Simulation summary

compound  symmetry  case  theory  remark  result
Sn₂Pb₃Se₂Te₃  R3m  -  revPBE0  -  average volume per atom 32.1 A^3/atom
Fe₇Al₂  P3̄m1  3 GPa  PBEsol+SOC  -  calculated E_gap 0.00 eV
InBNP  R3m  -  mBJ  -  average electron effective mass 0.23 m_e
Rb₂TeF₄Br₂  I4/mmm  -  SevenNet-l3i5 (machine-learned potential)  -  ΔEf -2.08 eV atom⁻¹
GdSbO₄  P2/c  -  PBEsol+SOC  -  average electron effective mass 0.39 m_e
NiRe₂O₈  P3̄m1  (0001) biaxial strain, ε = +2%  PBEsol  -  net magnetic moment μ 0.18 Bohr magnetons per atom
Ag2HgBr2I2  P1  -  AM05  -  ΔEf -0.45 eV atom⁻¹
Ba3Sb2O8  R-3m  -1.2% biaxial strain in the (0001) plane  LDA  -  E_strained − E_unstrained 1.947 meV per atom; mean in-plane stress σ∥ (positive = tensile) -1.422 GPa
SrZrAg₂Zn₂  P3̄m1  -  HSE06  without LO-TO splitting  highest Γ-point phonon frequency 180 cm-1
Ca₃ZnO₄  Cmmm  uniaxial strain ∥ [001]: -0.8%  PBEsol  -  E_strained − E_unstrained 0.379 meV per atom; uniaxial tensile stress (negative in compression) -1.228 GPa
In6P3Sb2As  C2/m  -  r2SCAN  -  average volume per atom 23.5 A^3/atom
CaIn₂Bi  C2/m  -  LDA  -  near-Fermi-level density of states (DOS, window half-width ≈ 0.4 eV) 0.430 states/eV per atom